Computed values

Within transition-state theory with Eckart tunneling on PBE0-D3(BJ)//ωB97X-D3(BJ), the gas-phase reaction CuI + SiCl3 → Cu + SiCl3I (remark: not checked against measurements; overstated, as the saddle lies below the reactants) is found to have a log10 rate constant (cm3 molecule-1 s-1, 100 °C, high-P limit) of -9.7, a log10 rate constant (cm3 molecule-1 s-1, 200 °C, high-P limit) of -10.2, a log10 rate constant (cm3 molecule-1 s-1, 300 °C, high-P limit) of -10.9 and a log10 rate constant (cm3 molecule-1 s-1, 400 °C, high-P limit) of -11.3.

Within transition-state theory with Eckart tunneling on ωB97M-V//ωB97X-D3(BJ), the gas-phase formation of SiHCl2F and SiClF3 from SiHCl3 and SiF4 via ligand exchange (remark: not checked against measurements) is found to have a log10 rate constant (cm3 molecule-1 s-1, 100 °C, high-P limit) of -36.6, a log10 rate constant (cm3 molecule-1 s-1, 200 °C, high-P limit) of -31.9, a log10 rate constant (cm3 molecule-1 s-1, 300 °C, high-P limit) of -28.8 and a log10 rate constant (cm3 molecule-1 s-1, 400 °C, high-P limit) of -26.6.

Within transition-state theory with Eckart tunneling on PBE0-D3(BJ)//ωB97X-D3(BJ), the gas-phase oxygen transfer Cu(hfac) + N2O → CuO(hfac) + N2 (hfac: hexafluoroacetylacetonate) (remark: the same calculation in ωB97M-V missed its lab check on rates; spin-contaminated; part of the path wasn't followed, so the barrier may be higher; needs a change of spin, so may be far slower; a far lower saddle may exist) is found to have a log10 of the singlet-channel high-pressure limiting rate coefficient in cm³ molecule⁻¹ s⁻¹ at 100 °C of -25.1, a log10 of the singlet-channel high-pressure limiting rate coefficient in cm³ molecule⁻¹ s⁻¹ at 200 °C of -22.5, a log10 of the singlet-channel high-pressure limiting rate coefficient in cm³ molecule⁻¹ s⁻¹ at 300 °C of -20.8 and a log10 of the singlet-channel high-pressure limiting rate coefficient in cm³ molecule⁻¹ s⁻¹ at 400 °C of -19.5.

the vapor-phase abstraction reaction of RhH(CO)4 with oxygen atoms producing Rh(CO)4 and OH was studied in transition-state theory with Eckart tunneling on ωB97M-V//ωB97X-D3(BJ) (remark: not checked against measurements; a lower saddle may exist; overstated, as the saddle lies below the reactants), where its log10 rate constant (cm3 molecule-1 s-1, 100 °C, high-P limit) equals -10.6, its log10 rate constant (cm3 molecule-1 s-1, 200 °C, high-P limit) equals -10.7, its log10 rate constant (cm3 molecule-1 s-1, 300 °C, high-P limit) equals -10.7 and its log10 rate constant (cm3 molecule-1 s-1, 400 °C, high-P limit) equals -10.7.

Within transition-state theory with Eckart tunneling on PBE0-D3(BJ)//ωB97X-D3(BJ), the gas-phase protolysis Pt(CH3)2(cod) + CH3SH → Pt(CH3S)(CH3)(cod) + CH4 (cod: 1,5-cyclooctadiene) (remark: the same calculation in ωB97M-V missed its lab check on rates) is found to have a log10 rate constant (cm3 molecule-1 s-1, 100 °C, high-P limit) of -27.1, a log10 rate constant (cm3 molecule-1 s-1, 200 °C, high-P limit) of -24.6, a log10 rate constant (cm3 molecule-1 s-1, 300 °C, high-P limit) of -23.0 and a log10 rate constant (cm3 molecule-1 s-1, 400 °C, high-P limit) of -21.8.

Within transition-state theory with Eckart tunneling on ωB97M-V//ωB97X-D3(BJ), Zn(C2H5)2 + NH2 → Zn(CH3CH)(C2H5) + NH3 (abstraction, gas phase) is found to have a log10 rate constant (cm3 molecule-1 s-1, 100 °C, high-P limit) of -15.4, a log10 rate constant (cm3 molecule-1 s-1, 200 °C, high-P limit) of -14.9, a log10 rate constant (cm3 molecule-1 s-1, 300 °C, high-P limit) of -14.5 and a log10 rate constant (cm3 molecule-1 s-1, 400 °C, high-P limit) of -14.2.

the gas-phase protolysis Pt(MeCp)(CH3)2Cl + HCl → Pt(MeCp)(CH3)Cl2 + CH4 was studied in transition-state theory with Eckart tunneling on ωB97M-V//ωB97X-D3(BJ) (remark: this method missed its lab check on rates), where its log10 rate constant (cm3 molecule-1 s-1, 100 °C, high-P limit) equals -31.8, its log10 rate constant (cm3 molecule-1 s-1, 200 °C, high-P limit) equals -28.0, its log10 rate constant (cm3 molecule-1 s-1, 300 °C, high-P limit) equals -25.5 and its log10 rate constant (cm3 molecule-1 s-1, 400 °C, high-P limit) equals -23.7.

the vapor-phase conversion of Ir(CH2CHCH2)(CO)2 into IrH(CH2CHCH2)(CH3)(CO)2 via CH4 oxidative addition was studied in transition-state theory with Eckart tunneling on PW6B95-D3(BJ)//ωB97X-D3(BJ) (remark: the same calculation in ωB97M-V missed its lab check on rates; may be far slower at low pressure), where its log10 rate constant (cm3 molecule-1 s-1, 100 °C, high-P limit) equals -33.5, its log10 rate constant (cm3 molecule-1 s-1, 200 °C, high-P limit) equals -29.1, its log10 rate constant (cm3 molecule-1 s-1, 300 °C, high-P limit) equals -26.3 and its log10 rate constant (cm3 molecule-1 s-1, 400 °C, high-P limit) equals -24.2.

the gas-phase abstraction step Cu(iPr-AMD) + NH2 → Cu(CH3CH(CH2)NC(CH3)NCH(CH3)CH3) + NH3 (iPr-amd: N,N'-diisopropylacetamidinate) was studied in transition-state theory with Eckart tunneling on r²SCAN-D4//ωB97X-D3(BJ) (remark: not checked against measurements; overstated, as the saddle lies below the reactants; the pair may be trapped as a complex), where its log10 rate constant (cm3 molecule-1 s-1, 100 °C, high-P limit) equals -9.2, its log10 rate constant (cm3 molecule-1 s-1, 200 °C, high-P limit) equals -9.2, its log10 rate constant (cm3 molecule-1 s-1, 300 °C, high-P limit) equals -9.1 and its log10 rate constant (cm3 molecule-1 s-1, 400 °C, high-P limit) equals -9.1.

Within transition-state theory with Eckart tunneling on r²SCAN-D4//ωB97X-D3(BJ), the protolytic elimination of HCl from SnClF + HF to form SnF2 in the gas phase (remark: the same calculation in ωB97M-V missed its lab check on rates; overstated, as the saddle lies below the reactants) is found to have a log10 rate constant (cm3 molecule-1 s-1, 100 °C, high-P limit) of -11.8, a log10 rate constant (cm3 molecule-1 s-1, 200 °C, high-P limit) of -11.4, a log10 rate constant (cm3 molecule-1 s-1, 300 °C, high-P limit) of -11.3 and a log10 rate constant (cm3 molecule-1 s-1, 400 °C, high-P limit) of -11.4.

the gas-phase protolysis YCp3 + CH3OH → Y(CH3O)Cp2 + CpH was studied in transition-state theory with Eckart tunneling on ωB97M-V//ωB97X-D3(BJ) (remark: this method missed its lab check on rates), where its log10 rate constant (cm3 molecule-1 s-1, 100 °C, high-P limit) equals -14.9, its log10 rate constant (cm3 molecule-1 s-1, 200 °C, high-P limit) equals -14.7, its log10 rate constant (cm3 molecule-1 s-1, 300 °C, high-P limit) equals -14.5 and its log10 rate constant (cm3 molecule-1 s-1, 400 °C, high-P limit) equals -14.4.

Within transition-state theory with Eckart tunneling on PW6B95-D3(BJ)//ωB97X-D3(BJ), the gas-phase ligand exchange Cu(P(CH3)3)(acac) + Zn(C2H5)2 → Cu(P(CH3)3)(C2H5) + Zn(C2H5)(acac) (acac: acetylacetonate) (remark: not checked against measurements; a lower saddle may exist; overstated, as the saddle lies below the reactants; another path may be far faster) is found to have a log10 rate constant (cm3 molecule-1 s-1, 100 °C, high-P limit) of -13.5, a log10 rate constant (cm3 molecule-1 s-1, 200 °C, high-P limit) of -14.3, a log10 rate constant (cm3 molecule-1 s-1, 300 °C, high-P limit) of -14.7 and a log10 rate constant (cm3 molecule-1 s-1, 400 °C, high-P limit) of -15.0.

the gas-phase silylation reaction GeCl4 + Si2Cl6 → GeCl3SiCl3 + SiCl4 was studied in transition-state theory with Eckart tunneling on PBE0-D3(BJ)//ωB97X-D3(BJ) (remark: not checked against measurements), where its log10 rate constant (cm3 molecule-1 s-1, 100 °C, high-P limit) equals -56.4, its log10 rate constant (cm3 molecule-1 s-1, 200 °C, high-P limit) equals -47.7, its log10 rate constant (cm3 molecule-1 s-1, 300 °C, high-P limit) equals -42.0 and its log10 rate constant (cm3 molecule-1 s-1, 400 °C, high-P limit) equals -37.9.

Within transition-state theory with Eckart tunneling on r²SCAN-D4//ωB97X-D3(BJ), the vapor-phase abstraction reaction of Ti(CH3)Cl3 with hydrogen atoms producing Ti(CH2)Cl3 and H2 (remark: not checked against measurements) is found to have a log10 rate constant (cm3 molecule-1 s-1, 100 °C, high-P limit) of -10.6, a log10 rate constant (cm3 molecule-1 s-1, 200 °C, high-P limit) of -10.6, a log10 rate constant (cm3 molecule-1 s-1, 300 °C, high-P limit) of -10.5 and a log10 rate constant (cm3 molecule-1 s-1, 400 °C, high-P limit) of -10.4.

the gas-phase silylation Ni(CH2CHCH2)Cp + Si2Cl6 → Ni(SiCl3)Cp + SiCl3CH2CHCH2 was studied in transition-state theory with Eckart tunneling on r²SCAN-D4//ωB97X-D3(BJ) (remark: not checked against measurements; needs a change of spin, so may be far slower; another path, which needs no crossing of spins, may set the rate; a far lower saddle may exist), where its log10 of the high-pressure-limit rate constant (cm³ molecule⁻¹ s⁻¹) for the triplet pathway at 100 °C equals -34.0, its log10 of the high-pressure-limit rate constant (cm³ molecule⁻¹ s⁻¹) for the triplet pathway at 200 °C equals -30.0, its log10 of the high-pressure-limit rate constant (cm³ molecule⁻¹ s⁻¹) for the triplet pathway at 300 °C equals -27.3 and its log10 of the high-pressure-limit rate constant (cm³ molecule⁻¹ s⁻¹) for the triplet pathway at 400 °C equals -25.4.

Within transition-state theory with Eckart tunneling on ωB97M-V//ωB97X-D3(BJ), the gas-phase formation of GeH4 and SiH3Cl from GeH3Cl and SiH4 via ligand exchange (remark: not checked against measurements) is found to have a log10 rate constant (cm3 molecule-1 s-1, 100 °C, high-P limit) of -38.1, a log10 rate constant (cm3 molecule-1 s-1, 200 °C, high-P limit) of -32.6, a log10 rate constant (cm3 molecule-1 s-1, 300 °C, high-P limit) of -28.9 and a log10 rate constant (cm3 molecule-1 s-1, 400 °C, high-P limit) of -26.3.

the gas-phase protolysis TaCl2F3 + HCl → TaCl3F2 + HF was studied in transition-state theory with Eckart tunneling on CCSD(T)//ωB97X-D3(BJ) (remark: the same calculation in ωB97M-V missed its lab check on rates; its basis overbinds saddles with such heavy atoms, so the barrier is probably too low), where its log10 rate constant (cm3 molecule-1 s-1, 100 °C, high-P limit) equals -17.1, its log10 rate constant (cm3 molecule-1 s-1, 200 °C, high-P limit) equals -16.3, its log10 rate constant (cm3 molecule-1 s-1, 300 °C, high-P limit) equals -15.8 and its log10 rate constant (cm3 molecule-1 s-1, 400 °C, high-P limit) equals -15.4.

Within transition-state theory with Eckart tunneling on PBE0-D3(BJ)//ωB97X-D3(BJ), the protolytic elimination of HF from ReF6 + CH3OH to form Re(CH3O)F5 in the gas phase (remark: the same calculation in ωB97M-V missed its lab check on rates; strong spin-orbit coupling is left out) is found to have a log10 rate constant (cm3 molecule-1 s-1, 100 °C, high-P limit) of -19.7, a log10 rate constant (cm3 molecule-1 s-1, 200 °C, high-P limit) of -18.6, a log10 rate constant (cm3 molecule-1 s-1, 300 °C, high-P limit) of -17.9 and a log10 rate constant (cm3 molecule-1 s-1, 400 °C, high-P limit) of -17.3.

the gas-phase abstraction Rh(EtCp)(CO)2 + NH2 → Rh(cyclo[C(CHCH3)CHCHCHCH])(CO)2 + NH3 was studied in transition-state theory with Eckart tunneling on ωB97M-V//ωB97X-D3(BJ) (remark: not checked against measurements), where its log10 rate constant (cm3 molecule-1 s-1, 100 °C, high-P limit) equals -15.8, its log10 rate constant (cm3 molecule-1 s-1, 200 °C, high-P limit) equals -15.3, its log10 rate constant (cm3 molecule-1 s-1, 300 °C, high-P limit) equals -14.9 and its log10 rate constant (cm3 molecule-1 s-1, 400 °C, high-P limit) equals -14.5.

the gas-phase oxidative addition Ir(hfac)(CO)2 + HCl → IrH(hfac)Cl(CO)2, hfac = 1,1,1,5,5,5-hexafluoropentane-2,4-dionate (hfac: hexafluoroacetylacetonate) was studied in transition-state theory with Eckart tunneling on PW6B95-D3(BJ)//ωB97X-D3(BJ) (remark: the same calculation in ωB97M-V missed its lab check on rates; may be far slower at low pressure), where its log10 rate constant (cm3 molecule-1 s-1, 100 °C, high-P limit) equals -25.1, its log10 rate constant (cm3 molecule-1 s-1, 200 °C, high-P limit) equals -22.6, its log10 rate constant (cm3 molecule-1 s-1, 300 °C, high-P limit) equals -20.9 and its log10 rate constant (cm3 molecule-1 s-1, 400 °C, high-P limit) equals -19.7.

the protolytic elimination of HBr from SiBr3I + HI to form SiBr2I2 in the gas phase was studied in transition-state theory with Eckart tunneling on r²SCAN-D4//ωB97X-D3(BJ) (remark: the same calculation in ωB97M-V missed its lab check on rates), where its log10 rate constant (cm3 molecule-1 s-1, 100 °C, high-P limit) equals -35.1, its log10 rate constant (cm3 molecule-1 s-1, 200 °C, high-P limit) equals -30.5, its log10 rate constant (cm3 molecule-1 s-1, 300 °C, high-P limit) equals -27.4 and its log10 rate constant (cm3 molecule-1 s-1, 400 °C, high-P limit) equals -25.2.

the vapor-phase abstraction reaction of Al(C2H5)3 with oxygen atoms producing Al(CH3CH)(C2H5)2 and OH was studied in transition-state theory with Eckart tunneling on r²SCAN-D4//ωB97X-D3(BJ) (remark: in ωB97M-V at 300 °C it's limited by collisions, so only an upper bound; overstated, as the saddle lies below the reactants; the pair may be trapped as a complex), where its log10 rate constant (cm3 molecule-1 s-1, 100 °C, high-P limit) equals -9.2, its log10 rate constant (cm3 molecule-1 s-1, 200 °C, high-P limit) equals -9.2, its log10 rate constant (cm3 molecule-1 s-1, 300 °C, high-P limit) equals -9.1 and its log10 rate constant (cm3 molecule-1 s-1, 400 °C, high-P limit) equals -9.1.

Within transition-state theory with Eckart tunneling on PBE0-D3(BJ)//ωB97X-D3(BJ), the vapor-phase protolysis CpRh(CH2=CH2)2 + CH3SH → Rh(C2H4)2(CH3S) + CpH (remark: the same calculation in ωB97M-V missed its lab check on rates; part of the path wasn't followed, so the barrier may be higher) is found to have a log10 rate constant (cm3 molecule-1 s-1, 100 °C, high-P limit) of -27.1, a log10 rate constant (cm3 molecule-1 s-1, 200 °C, high-P limit) of -24.4, a log10 rate constant (cm3 molecule-1 s-1, 300 °C, high-P limit) of -22.7 and a log10 rate constant (cm3 molecule-1 s-1, 400 °C, high-P limit) of -21.4.

the gas-phase protolysis MoHCp(CO)3 + N2H4 → Mo(NH2NH)Cp(CO)3 + H2 was studied in transition-state theory with Eckart tunneling on ωB97M-V//ωB97X-D3(BJ) (remark: this method missed its lab check on rates; part of the path wasn't followed, so the barrier may be higher), where its log10 rate constant (cm3 molecule-1 s-1, 100 °C, high-P limit) equals -48.6, its log10 rate constant (cm3 molecule-1 s-1, 200 °C, high-P limit) equals -41.3, its log10 rate constant (cm3 molecule-1 s-1, 300 °C, high-P limit) equals -36.5 and its log10 rate constant (cm3 molecule-1 s-1, 400 °C, high-P limit) equals -33.0.